Simulation summary

Crystal; Symmetry; Method; Energy of formation [eV per atom]
LaRu3B2; P6/mmm; r2SCAN; -0.45